Computed values

Crystal & System & Functional & Smallest bond length r(H–C) at the defect centre [Å] & Average distance between the defect C atom and 3 neighboring C atoms [Å] \\
\hline
4H-silicon carbide & H–C complex (H$_\text{i}$–C$_\text{Si}$), polytype 4H, total charge Q = 0, local symmetry Cs & PBEsol at r2SCAN's lattice & 1.118 & 1.561 \\